Simulation summary

Sn2NiLa in Cmcm
functional: r²SCAN
resistivity times mean free path along worst axis: 24.8 ×10⁻¹⁶ Ω m²

Al4Rh5Zr in P4/mmm
functional: r²SCAN
width of hyperbolic range: 0.00 eV
mean interband ε2 from 800 to 2500 nm: 26

Ba2SbTeSe5 in Cmc21
functional: r2SCAN+rVV10
plasma frequency: 3.02 eV
rms Fermi velocity: 10.0 ×10⁵ m/s
resistivity times mean free path: 54.2 ×10⁻¹⁶ Ω m²
lowest plasma frequency: 0.23 eV
highest plasma frequency: 5.21 eV
resistivity times mean free path along best axis: 18.1 ×10⁻¹⁶ Ω m²

Ba4EuPt3O12 in C2/m
functional: r²SCAN
site moments (Eu): 5.86 μB

Co4MgP12O36 in P1
functional: r2SCAN+U
magnetic moment: 0.3 μB per atom

SnAu3Sr in I4mm
functional: r²SCAN
interband ε2 (3 eV): 7.5
interband ε2 (5 eV): 5.4

alpha-Ce in Fm-3m
functional: r²SCAN
wavelength (dip in reflectance): 610 nm
reflectance (dip in reflectance): 71 %

ScNpZrO6 in P42nm
functional: r²SCAN
nearest neighbours (Zr–O): 2.06 Å
nearest neighbours (Sc–O): 2.09 Å
nearest neighbours (Np–O): 2.13 Å

Fe2CuH2As2O10 in P-1
functional: r2SCAN+U
mean Bader basin volume (Cu): 9.3 Å³
mean Bader basin volume (Fe): 8.0 Å³
mean Bader basin volume (H): 1.8 Å³
mean Bader basin volume (As): 7.8 Å³
mean Bader basin volume (O): 14.3 Å³

BaSiAs2O8 in C2/m
functional: r²SCAN
field gradient Vzz (Ba): -12.5 ×10²¹ V/m²
field gradient's asymmetry (Ba): 0.21
quadrupole coupling size (Ba): 71.3 MHz
highest NQR line (Ba): 35.9 MHz
field gradient Vzz (Si): -1.39 ×10²¹ V/m²
field gradient's asymmetry (Si): 0.33

Zn4Ni2Sc in I4/mmm
functional: r²SCAN
field gradient Vzz (Sc): 1.18 ×10²¹ V/m²
field gradient's asymmetry (Sc): 0.00
quadrupole coupling size (Sc): 6.29 MHz
highest NQR line (Sc): 1.35 MHz
field gradient Vzz (Ni): -3.74 ×10²¹ V/m²
field gradient's asymmetry (Ni): 0.00

C24H22Cu2I2N4 in P-1
functional: r2SCAN+rVV10
bulk modulus: 14 GPa

FrV(SO4)2 in P-3
functional: HSE
theoretical band gap: 3.2 eV

AlPt2Ti2Sb in I-42d
functional: r²SCAN
gap slope with pressure: 5.9 meV/GPa
theoretical gap slope with log volume: -0.89 eV
theoretical least direct gap slope with log volume: -0.89 eV
hydrostatic bulk modulus: 150 GPa

CuCaTeF in P4/nmm
functional: r²SCAN
shear modulus: 15.5 GPa
Young's modulus: 43.0 GPa
Poisson ratio: 0.39
density: 5.52 g/cm³
hydrostatic bulk modulus: 62.8 GPa
universal anisotropy index: 3.6

C12H16BrNO3 in P-1
functional: r2SCAN+rVV10 shifted to the HSE06 gap
onset of direct absorption at 1 per μm: 4.93 eV
theoretical onset above band gap: 0.05 eV
onset of direct absorption at 10 per μm: 4.97 eV
direct absorption at 589 nm: 0.00 per μm
efficiency of an ideal solar cell 0.5 μm thick by direct absorption: 0.0 %

Hf3Pt3Sb4 in I-43d
functional: r²SCAN
r2SCAN gap without the coupling: 0.98 eV

Y8C4Bi in C2/m
functional: r²SCAN
density: 5.51 g/cm³

CuZnS2O8 in P21/c
functional: r2SCAN+U
Neel temperature: 13 K
mean field temperature: 25 K
Curie Weiss temperature: -26 K
magnon bandwidth: 13 meV
fastest magnon speed: 8.3 km/s
slowest magnon speed: 0.79 km/s

LiCdNp2O8 in Cmm2
functional: r2SCAN+U
largest spin moment within a sphere: 0.90 μB

Sn2PtPd in P21/m
functional: r²SCAN
states at the Fermi level per eV per atom of its element (Pd 4d): 0.18
states at the Fermi level per eV per atom of its element (Pt 5d): 0.21
states at the Fermi level per eV per atom of its element (Sn 5s): 0.093
states at the Fermi level per eV per atom of its element (Sn 5p): 0.34

Pd2ThLu in Amm2
functional: r²SCAN
formation energy: -0.9 eV per atom

AuIrSr4 in P4/mmm
functional: r²SCAN
absorption of a small sphere in water (400 to 700 nm): 39 μm²/μm³
absorption of a small sphere in water (700 to 1350 nm): 5.9 μm²/μm³

SnBiF5 in Cm, tin-119 Mössbauer spectra
functional: r²SCAN
isomer shift against CaSnO3 or SnO2 (Sn): 3.89 mm/s
quadrupole splitting (Sn): 0.76 mm/s
field gradient Vzz (Sn): -9.13 ×10²¹ V/m²
field gradient's asymmetry (Sn): 0.16

Au2RbF8 in P-1
functional: r²SCAN
volume: 16 Å³ per atom

RuK3Rb2O6 in C2/m
functional: r2SCAN shifted to the HSE06 gap
refractive index at long wavelengths: 2.41
electronic permittivity: 5.81
refractive index at 589 nm: 2.04
birefringence at long wavelengths: 0.471
birefringence at 589 nm: 0.947
onset of direct absorption at 1 per μm: 1.50 eV

In8Ag2Cu3 in Cmmm
functional: r²SCAN
formation energy: 0.0 eV per atom

Rh7Sc4Ge6 in Im-3m
functional: r²SCAN
elastic constant (C11): 283 GPa
elastic constant (C12): 107 GPa
elastic constant (C44): 96.2 GPa

SrGe2O5 in P-1
functional: r²SCAN
nearest neighbours (Ge–O): 1.75 Å
nearest neighbours (Sr–O): 2.45 Å

ZnMgLaGe2 in I-4m2
functional: r²SCAN
electrons per atom (filled shells, La 5d): 2.3
band centre from the Fermi level (filled shells, La 5d): -2.46 eV
electrons per atom (filled shells, La 4f): 0.2
band centre from the Fermi level (filled shells, La 4f): -1.45 eV
electrons per atom (filled shells, Zn 3d): 10
band centre from the Fermi level (filled shells, Zn 3d): -7.61 eV

CuNi3Y2 in P63/mmc
functional: r²SCAN
shear modulus: 45.7 GPa
Young's modulus: 121 GPa
Poisson ratio: 0.33
density: 7.46 g/cm³
hydrostatic bulk modulus: 118 GPa
universal anisotropy index: 0.19

Mg3CaGe2 in C2/m
functional: r²SCAN
volume: 22 Å³ per atom